Relaxed structures from a DFT study of BH3 adsorbed on Ir(111) precovered with 2.5 Me-amd per nm²

They can include metastable forms and reference structures, such as a clean host or a free molecule. Learned potentials proposed many of the starting structures, and made any amorphous part.

A slab (BC16H39Ir150N8), relaxed in rev-vdW-DF2 with the first 100 atoms held:
214
Lattice="13.643 0 0 -6.8215 11.8152 0 0 0 30" pbc="T T F"
Ir 1.364 0.788 6
Ir 4.093 0.788 6
Ir 6.821 0.788 6
Ir 9.55 0.788 6
Ir 12.279 0.788 6
Ir 0 3.151 6
Ir 2.729 3.151 6
Ir 5.457 3.151 6
Ir 8.186 3.151 6
Ir 10.914 3.151 6
Ir -1.364 5.514 6
Ir 1.364 5.514 6
Ir 4.093 5.514 6
Ir 6.822 5.514 6
Ir 9.55 5.514 6
Ir -2.729 7.877 6
Ir 0 7.877 6
Ir 2.729 7.877 6
Ir 5.457 7.877 6
Ir 8.186 7.877 6
Ir -4.093 10.24 6
Ir -1.364 10.24 6
Ir 1.364 10.24 6
Ir 4.093 10.24 6
Ir 6.822 10.24 6
Ir 0 0 8.228
Ir 2.729 0 8.228
Ir 5.457 0 8.228
Ir 8.186 0 8.228
Ir 10.914 0 8.228
Ir -1.364 2.363 8.228
Ir 1.364 2.363 8.228
Ir 4.093 2.363 8.228
Ir 6.822 2.363 8.228
Ir 9.55 2.363 8.228
Ir -2.729 4.726 8.228
Ir 0 4.726 8.228
Ir 2.729 4.726 8.228
Ir 5.457 4.726 8.228
Ir 8.186 4.726 8.228
Ir -4.093 7.089 8.228
Ir -1.364 7.089 8.228
Ir 1.364 7.089 8.228
Ir 4.093 7.089 8.228
Ir 6.821 7.089 8.228
Ir -5.457 9.452 8.228
Ir -2.729 9.452 8.228
Ir 0 9.452 8.228
Ir 2.729 9.452 8.228
Ir 5.457 9.452 8.228
Ir 0 1.575 10.456
Ir 2.729 1.575 10.456
Ir 5.457 1.575 10.456
Ir 8.186 1.575 10.456
Ir 10.914 1.575 10.456
Ir -1.364 3.938 10.456
Ir 1.364 3.938 10.456
Ir 4.093 3.938 10.456
Ir 6.822 3.938 10.456
Ir 9.55 3.938 10.456
Ir -2.729 6.301 10.456
Ir 0 6.301 10.456
Ir 2.729 6.301 10.456
Ir 5.457 6.301 10.456
Ir 8.186 6.301 10.456
Ir -4.093 8.665 10.456
Ir -1.364 8.665 10.456
Ir 1.364 8.665 10.456
Ir 4.093 8.665 10.456
Ir 6.821 8.665 10.456
Ir -5.457 11.027 10.456
Ir -2.729 11.027 10.456
Ir 0 11.027 10.456
Ir 2.729 11.027 10.456
Ir 5.457 11.027 10.456
Ir 1.364 0.788 12.684
Ir 4.093 0.788 12.684
Ir 6.821 0.788 12.684
Ir 9.55 0.788 12.684
Ir 12.279 0.788 12.684
Ir 0 3.151 12.684
Ir 2.729 3.151 12.684
Ir 5.457 3.151 12.684
Ir 8.186 3.151 12.684
Ir 10.914 3.151 12.684
Ir -1.364 5.514 12.684
Ir 1.364 5.514 12.684
Ir 4.093 5.514 12.684
Ir 6.822 5.514 12.684
Ir 9.55 5.514 12.684
Ir -2.729 7.877 12.684
Ir 0 7.877 12.684
Ir 2.729 7.877 12.684
Ir 5.457 7.877 12.684
Ir 8.186 7.877 12.684
Ir -4.093 10.24 12.684
Ir -1.364 10.24 12.684
Ir 1.364 10.24 12.684
Ir 4.093 10.24 12.684
Ir 6.822 10.24 12.684
Ir -1.365 2.364 14.88
Ir 1.368 2.38 14.905
Ir 4.092 2.378 14.905
Ir 6.823 2.358 14.879
Ir 9.55 2.379 14.914
Ir 0.021 4.727 14.935
Ir 2.728 4.73 14.927
Ir 5.443 4.716 14.916
Ir 8.186 4.726 14.907
Ir 10.902 4.718 14.907
Ir -1.353 7.101 14.936
Ir 1.364 7.088 14.876
Ir 4.093 7.083 14.895
Ir 6.838 7.075 14.911
Ir 9.536 7.076 14.908
Ir -2.712 9.438 14.902
Ir 0.006 9.448 14.927
Ir 2.727 9.447 14.899
Ir -5.456 9.471 14.907
Ir 5.458 9.47 14.902
Ir -6.818 11.813 14.902
Ir -4.109 11.808 14.903
Ir -1.35 11.806 14.905
Ir 1.352 11.804 14.914
Ir 4.107 11.808 14.915
Ir 2.73 1.545 17.05
Ir -0.017 1.594 17.046
Ir 6.807 3.906 17.048
Ir -2.721 6.304 17.049
Ir 6.813 8.639 17.046
Ir -4.102 8.667 17.044
Ir -2.75 11.046 17.038
Ir 5.458 1.578 17.055
Ir 8.181 1.585 17.061
Ir 10.919 1.575 17.059
Ir -1.38 3.922 17.059
Ir 2.792 6.311 17.133
Ir 5.467 6.315 17.063
Ir 1.401 8.718 17.134
Ir 4.121 8.67 17.058
Ir 2.737 11.046 17.061
Ir 1.363 3.888 17.193
Ir 4.087 3.916 17.195
Ir 9.545 3.941 17.21
Ir -0.036 6.278 17.15
Ir 8.19 6.3 17.194
Ir -1.405 8.693 17.19
Ir -5.467 11.019 17.188
Ir -0.021 11.04 17.201
Ir 5.458 11.031 17.198
B 1.387 7.098 18.547
H 0.289 6.458 18.942
H 2.471 6.477 18.959
H 1.39 8.345 18.963
N 1.567 3.809 19.248
N 3.908 3.924 19.247
N 8.292 6.165 19.249
N -1.364 8.872 19.247
N -5.633 11.075 19.242
N 9.423 4.114 19.266
N -0.149 10.878 19.257
N 5.67 11.002 19.253
H 7.449 0.994 19.418
H 10.71 2.479 19.442
H -0.443 3.262 19.405
H 5.982 3.716 19.413
H -2.739 7.301 19.384
H 7.729 8.172 19.411
H 3.656 10.484 19.445
H -3.579 10.741 19.425
C 2.736 3.937 19.891
C 8.781 5.103 19.9
C -0.711 9.846 19.896
C 6.839 11.147 19.886
C 5.131 4.025 20.04
C 7.731 7.264 20.034
C -2.072 7.873 20.047
C -4.402 11.162 20.023
C 7.274 0.123 20.065
C 10.029 3.061 20.079
C 0.358 3.643 20.055
C 4.455 10.921 20.061
H 2.689 0.398 20.247
H 6.68 7.068 20.323
H 10.933 0.105 20.389
H 5.319 5.068 20.363
H 9.272 2.359 20.477
H 0.008 4.603 20.48
H -1.378 7.15 20.517
H 1.43 11.632 20.483
H -2.693 8.341 20.832
H 6.609 0.44 20.888
H 0.506 2.916 20.873
H 5.106 3.366 20.925
H 10.613 3.476 20.919
H 8.328 7.475 20.937
H 4.592 10.274 20.944
H -4.468 10.588 20.964
C 2.732 4.117 21.395
C 8.589 5.005 21.399
C -0.606 9.775 21.405
C 6.838 11.424 21.376
H 0.862 0.251 21.649
H 12.74 0.121 21.677
H 8.495 3.959 21.712
H 1.788 4.55 21.738
H 3.541 4.787 21.705
H 7.683 5.532 21.714
H -0.631 8.738 21.753
H 0.331 10.223 21.753
H 2.875 3.156 21.919
H 9.442 5.441 21.948
H -1.437 10.315 21.892
H 6.918 10.496 21.967

A slab (BC16H39Ir150N8), relaxed in rev-vdW-DF2 with the first 100 atoms held:
214
Lattice="13.643 0 0 -6.8215 11.8152 0 0 0 30" pbc="T T F"
Ir 1.364 0.788 6
Ir 4.093 0.788 6
Ir 6.821 0.788 6
Ir 9.55 0.788 6
Ir 12.279 0.788 6
Ir 0 3.151 6
Ir 2.729 3.151 6
Ir 5.457 3.151 6
Ir 8.186 3.151 6
Ir 10.914 3.151 6
Ir -1.364 5.514 6
Ir 1.364 5.514 6
Ir 4.093 5.514 6
Ir 6.822 5.514 6
Ir 9.55 5.514 6
Ir -2.729 7.877 6
Ir 0 7.877 6
Ir 2.729 7.877 6
Ir 5.457 7.877 6
Ir 8.186 7.877 6
Ir -4.093 10.24 6
Ir -1.364 10.24 6
Ir 1.364 10.24 6
Ir 4.093 10.24 6
Ir 6.822 10.24 6
Ir 0 0 8.228
Ir 2.729 0 8.228
Ir 5.457 0 8.228
Ir 8.186 0 8.228
Ir 10.914 0 8.228
Ir -1.364 2.363 8.228
Ir 1.364 2.363 8.228
Ir 4.093 2.363 8.228
Ir 6.822 2.363 8.228
Ir 9.55 2.363 8.228
Ir -2.729 4.726 8.228
Ir 0 4.726 8.228
Ir 2.729 4.726 8.228
Ir 5.457 4.726 8.228
Ir 8.186 4.726 8.228
Ir -4.093 7.089 8.228
Ir -1.364 7.089 8.228
Ir 1.364 7.089 8.228
Ir 4.093 7.089 8.228
Ir 6.821 7.089 8.228
Ir -5.457 9.452 8.228
Ir -2.729 9.452 8.228
Ir 0 9.452 8.228
Ir 2.729 9.452 8.228
Ir 5.457 9.452 8.228
Ir 0 1.575 10.456
Ir 2.729 1.575 10.456
Ir 5.457 1.575 10.456
Ir 8.186 1.575 10.456
Ir 10.914 1.575 10.456
Ir -1.364 3.938 10.456
Ir 1.364 3.938 10.456
Ir 4.093 3.938 10.456
Ir 6.822 3.938 10.456
Ir 9.55 3.938 10.456
Ir -2.729 6.301 10.456
Ir 0 6.301 10.456
Ir 2.729 6.301 10.456
Ir 5.457 6.301 10.456
Ir 8.186 6.301 10.456
Ir -4.093 8.665 10.456
Ir -1.364 8.665 10.456
Ir 1.364 8.665 10.456
Ir 4.093 8.665 10.456
Ir 6.821 8.665 10.456
Ir -5.457 11.027 10.456
Ir -2.729 11.027 10.456
Ir 0 11.027 10.456
Ir 2.729 11.027 10.456
Ir 5.457 11.027 10.456
Ir 1.364 0.788 12.684
Ir 4.093 0.788 12.684
Ir 6.821 0.788 12.684
Ir 9.55 0.788 12.684
Ir 12.279 0.788 12.684
Ir 0 3.151 12.684
Ir 2.729 3.151 12.684
Ir 5.457 3.151 12.684
Ir 8.186 3.151 12.684
Ir 10.914 3.151 12.684
Ir -1.364 5.514 12.684
Ir 1.364 5.514 12.684
Ir 4.093 5.514 12.684
Ir 6.822 5.514 12.684
Ir 9.55 5.514 12.684
Ir -2.729 7.877 12.684
Ir 0 7.877 12.684
Ir 2.729 7.877 12.684
Ir 5.457 7.877 12.684
Ir 8.186 7.877 12.684
Ir -4.093 10.24 12.684
Ir -1.364 10.24 12.684
Ir 1.364 10.24 12.684
Ir 4.093 10.24 12.684
Ir 6.822 10.24 12.684
Ir 0.005 0.017 14.903
Ir 2.732 0.021 14.906
Ir -1.348 2.358 14.914
Ir 1.366 2.364 14.903
Ir 4.079 2.356 14.908
Ir 6.837 2.351 14.908
Ir 9.539 2.352 14.913
Ir -2.728 4.741 14.913
Ir -0.001 4.735 14.902
Ir 2.731 4.733 14.899
Ir 5.455 4.74 14.907
Ir 8.188 4.723 14.879
Ir -4.094 7.09 14.909
Ir -1.373 7.077 14.927
Ir 1.365 7.093 14.871
Ir 4.09 7.09 14.934
Ir 6.809 7.078 14.91
Ir -5.439 9.442 14.906
Ir -2.739 9.44 14.903
Ir 2.74 9.437 14.93
Ir 5.449 9.443 14.903
Ir 0.012 9.465 14.932
Ir -1.345 11.803 14.907
Ir 1.367 11.81 14.908
Ir 4.097 11.814 14.881
Ir 5.442 1.598 17.043
Ir -1.367 8.688 17.045
Ir 6.851 8.681 17.047
Ir -5.461 11.006 17.043
Ir -2.732 11.031 17.045
Ir 10.913 1.57 17.058
Ir -1.374 3.918 17.063
Ir 1.361 3.94 17.05
Ir 4.088 3.925 17.061
Ir 6.825 3.935 17.053
Ir 9.541 3.942 17.061
Ir 2.748 6.249 17.14
Ir -0.046 6.27 17.15
Ir 8.166 6.267 17.051
Ir 1.364 8.71 17.145
Ir 2.769 11.043 17.053
Ir 5.461 11.036 17.059
Ir -0.004 1.567 17.199
Ir 2.723 1.567 17.191
Ir 8.176 1.58 17.204
Ir -2.749 6.305 17.202
Ir 5.473 6.316 17.194
Ir -4.09 8.668 17.191
Ir 4.147 8.686 17.189
Ir -0.018 11.052 17.19
B 1.367 7.079 18.551
H 1.386 8.351 18.939
H 2.447 6.448 18.963
H 0.275 6.471 18.969
N 2.552 1.591 19.244
N 5.414 6.498 19.248
N -3.999 8.524 19.246
N 4.305 8.562 19.244
N 8.075 1.401 19.26
N 0.21 1.561 19.254
N -2.88 6.466 19.259
N 0.058 11.2 19.25
H 11.819 1.129 19.441
H 4.603 1.228 19.42
H 8.811 3.347 19.429
H 6.012 4.507 19.444
H -1.632 4.8 19.436
H -1.317 9.63 19.39
H 3.052 10.224 19.44
H -4.595 10.521 19.417
C 7.536 0.356 19.898
C 1.383 1.679 19.889
C -3.526 7.453 19.893
C 4.969 7.588 19.881
C 3.782 1.633 20.033
C 6.025 5.433 20.039
C -4.59 9.607 20.031
C 3.799 9.68 20.038
C 12.638 1.518 20.064
C 8.673 2.462 20.068
C -2.304 5.397 20.07
C -0.638 10.193 20.05
H 4.057 2.669 20.307
H 7.084 5.654 20.278
H 8 9.39 20.3
H 4.6 10.4 20.291
H -1.305 2.525 20.412
H 9.669 2.175 20.454
H 10.564 4.712 20.462
H 0.06 9.463 20.502
H -1.248 10.654 20.848
H 12.75 0.852 20.938
H 3.705 1.018 20.947
H 8.025 2.75 20.915
H -1.711 5.794 20.913
H -4.011 9.817 20.947
H 5.467 5.244 20.973
H 3.309 9.335 20.965
C 7.679 0.268 21.403
C 1.388 1.939 21.381
C -3.744 7.343 21.388
C 5.256 7.748 21.36
H 6.164 7.206 21.645
H 5.403 8.804 21.613
H 8.629 0.704 21.731
H 0.483 2.472 21.688
H 2.25 2.554 21.663
H 9.815 6.294 21.694
H 8.979 7.855 21.688
H 0.83 11.042 21.741
H 6.868 0.81 21.919
H 1.44 1.001 21.96
H 4.427 7.368 21.981
H -2.91 7.789 21.955

A slab (BC16H39Ir150N8), relaxed in rev-vdW-DF2 with the first 100 atoms held:
214
Lattice="13.643 0 0 -6.8215 11.8152 0 0 0 30" pbc="T T F"
Ir 1.364 0.788 6
Ir 4.093 0.788 6
Ir 6.821 0.788 6
Ir 9.55 0.788 6
Ir 12.279 0.788 6
Ir 0 3.151 6
Ir 2.729 3.151 6
Ir 5.457 3.151 6
Ir 8.186 3.151 6
Ir 10.914 3.151 6
Ir -1.364 5.514 6
Ir 1.364 5.514 6
Ir 4.093 5.514 6
Ir 6.822 5.514 6
Ir 9.55 5.514 6
Ir -2.729 7.877 6
Ir 0 7.877 6
Ir 2.729 7.877 6
Ir 5.457 7.877 6
Ir 8.186 7.877 6
Ir -4.093 10.24 6
Ir -1.364 10.24 6
Ir 1.364 10.24 6
Ir 4.093 10.24 6
Ir 6.822 10.24 6
Ir 0 0 8.228
Ir 2.729 0 8.228
Ir 5.457 0 8.228
Ir 8.186 0 8.228
Ir 10.914 0 8.228
Ir -1.364 2.363 8.228
Ir 1.364 2.363 8.228
Ir 4.093 2.363 8.228
Ir 6.822 2.363 8.228
Ir 9.55 2.363 8.228
Ir -2.729 4.726 8.228
Ir 0 4.726 8.228
Ir 2.729 4.726 8.228
Ir 5.457 4.726 8.228
Ir 8.186 4.726 8.228
Ir -4.093 7.089 8.228
Ir -1.364 7.089 8.228
Ir 1.364 7.089 8.228
Ir 4.093 7.089 8.228
Ir 6.821 7.089 8.228
Ir -5.457 9.452 8.228
Ir -2.729 9.452 8.228
Ir 0 9.452 8.228
Ir 2.729 9.452 8.228
Ir 5.457 9.452 8.228
Ir 0 1.575 10.456
Ir 2.729 1.575 10.456
Ir 5.457 1.575 10.456
Ir 8.186 1.575 10.456
Ir 10.914 1.575 10.456
Ir -1.364 3.938 10.456
Ir 1.364 3.938 10.456
Ir 4.093 3.938 10.456
Ir 6.822 3.938 10.456
Ir 9.55 3.938 10.456
Ir -2.729 6.301 10.456
Ir 0 6.301 10.456
Ir 2.729 6.301 10.456
Ir 5.457 6.301 10.456
Ir 8.186 6.301 10.456
Ir -4.093 8.665 10.456
Ir -1.364 8.665 10.456
Ir 1.364 8.665 10.456
Ir 4.093 8.665 10.456
Ir 6.821 8.665 10.456
Ir -5.457 11.027 10.456
Ir -2.729 11.027 10.456
Ir 0 11.027 10.456
Ir 2.729 11.027 10.456
Ir 5.457 11.027 10.456
Ir 1.364 0.788 12.684
Ir 4.093 0.788 12.684
Ir 6.821 0.788 12.684
Ir 9.55 0.788 12.684
Ir 12.279 0.788 12.684
Ir 0 3.151 12.684
Ir 2.729 3.151 12.684
Ir 5.457 3.151 12.684
Ir 8.186 3.151 12.684
Ir 10.914 3.151 12.684
Ir -1.364 5.514 12.684
Ir 1.364 5.514 12.684
Ir 4.093 5.514 12.684
Ir 6.822 5.514 12.684
Ir 9.55 5.514 12.684
Ir -2.729 7.877 12.684
Ir 0 7.877 12.684
Ir 2.729 7.877 12.684
Ir 5.457 7.877 12.684
Ir 8.186 7.877 12.684
Ir -4.093 10.24 12.684
Ir -1.364 10.24 12.684
Ir 1.364 10.24 12.684
Ir 4.093 10.24 12.684
Ir 6.822 10.24 12.684
Ir 4.077 2.347 14.912
Ir -1.365 2.382 14.901
Ir 1.38 2.353 14.902
Ir 6.82 2.358 14.877
Ir 9.553 2.382 14.909
Ir -0.017 4.722 14.931
Ir 2.727 4.734 14.9
Ir 5.455 4.726 14.875
Ir 8.204 4.72 14.912
Ir 10.91 4.728 14.908
Ir -4.093 7.109 14.917
Ir -1.357 7.081 14.893
Ir 1.369 7.086 14.872
Ir 4.084 7.107 14.94
Ir 6.823 7.093 14.876
Ir 2.731 9.445 14.927
Ir 5.446 9.446 14.907
Ir -5.435 9.469 14.949
Ir -2.73 9.454 14.902
Ir 0.011 9.45 14.894
Ir -6.806 11.804 14.897
Ir -1.375 11.804 14.916
Ir 1.387 11.804 14.908
Ir 4.08 11.809 14.9
Ir -4.071 11.806 14.963
Ir -0.034 1.591 17.035
Ir 10.915 1.555 17.044
Ir 1.376 3.919 17.048
Ir -1.35 8.648 17.034
Ir 5.468 11.054 17.038
Ir 5.485 1.59 17.061
Ir 8.161 1.578 17.052
Ir 4.11 3.941 17.061
Ir 6.805 3.933 17.062
Ir -2.736 6.328 17.05
Ir 5.482 6.282 17.062
Ir 8.166 6.298 17.057
Ir 6.822 8.637 17.052
Ir 1.335 8.699 17.135
Ir 0.012 11.037 17.054
Ir 2.715 1.588 17.188
Ir -1.397 3.915 17.196
Ir 9.533 3.93 17.186
Ir -0.054 6.268 17.155
Ir 2.769 6.26 17.16
Ir -4.098 8.658 17.19
Ir 4.139 8.69 17.195
Ir -2.682 10.999 17.189
Ir 2.748 11.035 17.198
Ir -5.495 11.073 17.184
B 1.352 7.081 18.55
H 0.242 6.462 18.949
H 2.425 6.431 18.968
H 1.345 8.329 18.962
N 2.55 1.496 19.246
N -1.602 3.9 19.25
N 9.699 3.933 19.248
N -3.87 8.736 19.235
N -2.569 10.682 19.23
N -5.571 11.362 19.232
N 4.07 8.858 19.253
N 2.916 10.901 19.252
H 9.077 1.062 19.39
H 0.43 3.466 19.4
H 7.643 3.58 19.408
H 5.356 7.215 19.415
H 7.117 9.516 19.431
H 5.172 0.727 19.471
H 4.035 2.952 19.455
H 8.316 7.267 19.495
C -3.044 9.594 19.847
C 1.777 0.599 19.87
C 10.87 3.982 19.892
C 3.448 9.855 19.896
C 3.194 2.545 20.037
C 8.474 3.913 20.047
C 9.21 7.641 20.017
C 7.22 10.455 19.995
C -1.713 11.58 19.997
C 9.241 0.203 20.055
C -0.389 3.795 20.056
H -3.723 6.795 20.094
C 4.712 7.825 20.066
H 6.2 10.871 20.121
H -0.68 11.187 20.067
H 2.511 3.389 20.248
H 8.21 4.917 20.427
H -0.094 4.766 20.495
H 3.974 7.142 20.526
H 1.453 11.784 20.54
H 9.97 0.506 20.828
H -0.5 3.052 20.864
H 8.548 3.213 20.897
H 5.343 8.26 20.86
H 3.598 2.157 20.986
H 8.908 7.965 21.029
H 7.644 10.217 20.985
H -2.105 11.762 21.013
C 1.454 0.785 21.339
C -2.599 9.298 21.265
C 10.877 4.138 21.399
H -1.576 9.656 21.429
C 3.345 9.796 21.406
H 0.395 0.561 21.523
H -2.606 8.22 21.456
H 1.639 1.811 21.667
H -1.88 4.691 21.731
H 9.991 4.682 21.744
H 3.262 8.759 21.75
H 2.466 10.34 21.764
H 10.886 3.157 21.905
H 4.234 10.238 21.888
H 2.049 0.11 21.977
H -3.248 9.778 22.017

A slab (BC16H39Ir150N8), relaxed in rev-vdW-DF2 with the first 100 atoms held:
214
Lattice="13.643 0 0 -6.8215 11.8152 0 0 0 30" pbc="T T F"
Ir 1.364 0.788 6
Ir 4.093 0.788 6
Ir 6.821 0.788 6
Ir 9.55 0.788 6
Ir 12.279 0.788 6
Ir 0 3.151 6
Ir 2.729 3.151 6
Ir 5.457 3.151 6
Ir 8.186 3.151 6
Ir 10.914 3.151 6
Ir -1.364 5.514 6
Ir 1.364 5.514 6
Ir 4.093 5.514 6
Ir 6.822 5.514 6
Ir 9.55 5.514 6
Ir -2.729 7.877 6
Ir 0 7.877 6
Ir 2.729 7.877 6
Ir 5.457 7.877 6
Ir 8.186 7.877 6
Ir -4.093 10.24 6
Ir -1.364 10.24 6
Ir 1.364 10.24 6
Ir 4.093 10.24 6
Ir 6.822 10.24 6
Ir 0 0 8.228
Ir 2.729 0 8.228
Ir 5.457 0 8.228
Ir 8.186 0 8.228
Ir 10.914 0 8.228
Ir -1.364 2.363 8.228
Ir 1.364 2.363 8.228
Ir 4.093 2.363 8.228
Ir 6.822 2.363 8.228
Ir 9.55 2.363 8.228
Ir -2.729 4.726 8.228
Ir 0 4.726 8.228
Ir 2.729 4.726 8.228
Ir 5.457 4.726 8.228
Ir 8.186 4.726 8.228
Ir -4.093 7.089 8.228
Ir -1.364 7.089 8.228
Ir 1.364 7.089 8.228
Ir 4.093 7.089 8.228
Ir 6.821 7.089 8.228
Ir -5.457 9.452 8.228
Ir -2.729 9.452 8.228
Ir 0 9.452 8.228
Ir 2.729 9.452 8.228
Ir 5.457 9.452 8.228
Ir 0 1.575 10.456
Ir 2.729 1.575 10.456
Ir 5.457 1.575 10.456
Ir 8.186 1.575 10.456
Ir 10.914 1.575 10.456
Ir -1.364 3.938 10.456
Ir 1.364 3.938 10.456
Ir 4.093 3.938 10.456
Ir 6.822 3.938 10.456
Ir 9.55 3.938 10.456
Ir -2.729 6.301 10.456
Ir 0 6.301 10.456
Ir 2.729 6.301 10.456
Ir 5.457 6.301 10.456
Ir 8.186 6.301 10.456
Ir -4.093 8.665 10.456
Ir -1.364 8.665 10.456
Ir 1.364 8.665 10.456
Ir 4.093 8.665 10.456
Ir 6.821 8.665 10.456
Ir -5.457 11.027 10.456
Ir -2.729 11.027 10.456
Ir 0 11.027 10.456
Ir 2.729 11.027 10.456
Ir 5.457 11.027 10.456
Ir 1.364 0.788 12.684
Ir 4.093 0.788 12.684
Ir 6.821 0.788 12.684
Ir 9.55 0.788 12.684
Ir 12.279 0.788 12.684
Ir 0 3.151 12.684
Ir 2.729 3.151 12.684
Ir 5.457 3.151 12.684
Ir 8.186 3.151 12.684
Ir 10.914 3.151 12.684
Ir -1.364 5.514 12.684
Ir 1.364 5.514 12.684
Ir 4.093 5.514 12.684
Ir 6.822 5.514 12.684
Ir 9.55 5.514 12.684
Ir -2.729 7.877 12.684
Ir 0 7.877 12.684
Ir 2.729 7.877 12.684
Ir 5.457 7.877 12.684
Ir 8.186 7.877 12.684
Ir -4.093 10.24 12.684
Ir -1.364 10.24 12.684
Ir 1.364 10.24 12.684
Ir 4.093 10.24 12.684
Ir 6.822 10.24 12.684
Ir -0.004 0.019 14.912
Ir 5.458 0.019 14.912
Ir -1.363 2.362 14.904
Ir 1.348 2.358 14.911
Ir 4.096 2.366 14.906
Ir 6.806 2.355 14.913
Ir 9.549 2.362 14.877
Ir -2.715 4.719 14.913
Ir -0.012 4.717 14.907
Ir 2.741 4.716 14.913
Ir 5.45 4.715 14.93
Ir 8.183 4.73 14.892
Ir -4.096 7.103 14.917
Ir -1.362 7.089 14.882
Ir 1.371 7.105 14.911
Ir 4.103 7.084 14.896
Ir 6.829 7.1 14.93
Ir -2.745 9.444 14.913
Ir 0.017 9.444 14.908
Ir 5.474 9.444 14.916
Ir 8.185 9.448 14.907
Ir 2.732 9.451 14.905
Ir -4.088 11.813 14.875
Ir 1.379 11.803 14.913
Ir 4.081 11.799 14.911
Ir 2.708 1.546 17.046
Ir 10.888 1.565 17.047
Ir 4.105 8.65 17.048
Ir -0.031 11.021 17.045
Ir -5.448 11.06 17.045
Ir 8.197 1.581 17.051
Ir 6.859 3.906 17.143
Ir 9.573 3.905 17.057
Ir 1.373 3.966 17.051
Ir -2.713 6.314 17.051
Ir -0.003 6.301 17.061
Ir 2.729 6.311 17.056
Ir 5.428 6.314 17.148
Ir 8.234 6.284 17.141
Ir -1.361 8.662 17.055
Ir -2.74 11.036 17.065
Ir 5.452 11.034 17.06
Ir -0.001 1.589 17.195
Ir 5.452 1.571 17.189
Ir -1.358 3.942 17.198
Ir 4.054 3.912 17.188
Ir -4.092 8.672 17.198
Ir 1.353 8.673 17.208
Ir 6.825 8.711 17.19
Ir 2.716 11.027 17.198
B 6.843 5.497 18.606
H 6.856 4.246 18.982
H 5.772 6.107 19.003
H 7.936 6.107 18.98
N 5.344 1.723 19.24
N 4.074 3.69 19.239
N 7.003 8.754 19.248
N -0.078 1.76 19.251
N -1.306 3.753 19.25
N -4.296 8.714 19.253
N 1.472 8.835 19.264
N 2.625 10.876 19.255
H 1.369 0.261 19.428
H 6.846 0.286 19.436
H 10.081 1.046 19.42
H -2.084 5.683 19.433
H 0.187 7.195 19.431
H -2.244 8.364 19.426
H 4.937 8.466 19.407
H 3.291 5.612 19.455
C 4.599 2.635 19.874
C -0.778 2.705 19.891
C 8.175 8.822 19.891
C 2.121 9.817 19.901
C 10.026 0.143 20.048
C 6.027 0.707 20.038
C 3.332 4.671 20.025
C -2 4.769 20.04
C 5.779 8.774 20.045
C 0.599 0.741 20.051
C 0.854 7.786 20.075
C -3.076 8.711 20.057
H 2.284 4.351 20.192
H 10.612 4.455 20.294
H -1.47 11.686 20.301
H -2.813 9.728 20.407
H 5.548 9.791 20.417
H 4.236 11.721 20.372
H 6.721 11.763 20.379
H 1.605 7.089 20.494
H 9.412 0.384 20.932
H 1.099 1.173 20.935
H -3.155 8.034 20.925
H 5.83 8.075 20.899
H 0.252 8.206 20.9
H 6.464 1.133 20.957
H 3.817 4.879 20.993
H -1.451 5.021 20.963
C 4.31 2.449 21.35
C -1 2.577 21.384
C 8.184 9.042 21.39
C 2.298 9.72 21.403
H 4.356 1.391 21.625
H 3.305 2.815 21.592
H 12.71 1.534 21.707
H 11.648 2.95 21.657
H 2.371 8.675 21.721
H -4.595 9.645 21.69
H 7.28 9.562 21.721
H 3.21 10.233 21.725
H 8.239 8.084 21.934
H 1.449 10.174 21.942
H 5.028 2.997 21.983
H -0.258 3.158 21.959
